DFT results

| Compound | Symmetry | System | Method | Remark | Result |
|---|---|---|---|---|---|
| Cu | Fm-3m, No. 225 | freestanding 0.72 nm (100) film, 4 layers of atoms, upper face decorated with ordered oxygen adatoms at an areal density of 7.8 nm⁻² | PBEsol on rescaled r2SCAN geometries | this method missed its lab check on elements' work functions | work function Φ averaged over both faces 4.78 eV |
| pseudomorphic Au on clean ZrN(100) | - | 1 monolayer | r2SCAN+rVV10 | - | work function (WF) 4.58 eV; minimum first-layer–substrate Zr distance 2.86 Å; QTAIM (Bader) charge per atom of the first layer -0.47 e; magnitude of the topmost atomic layer's Hirshfeld magnetic moment per atom (spin only) 0.00 μ_B; surface-layer d-band centre with respect to the Fermi level -3.35 eV |
| rearranged form of bare C54-TiSi2(001), after adsorbing 23.0 H per nm² | - | 1.57 nm² surface cell | rev-vdW-DF2//r2SCAN+rVV10 | a rebuilt layer, which a real surface needn't reach | work function (WF) 4.27 eV; work function change relative to the unmodified surface -0.31 eV |
| NbAs | I41md, No. 109 | free-standing [100] nanowire (d = 1.25 nm), 24 atoms per unit cell, composition Nb12As12 | RPBE on rescaled r2SCAN geometries | this method missed its lab check on elements' work functions; partly reconstructed from the ideal cut | WF 4.21 eV |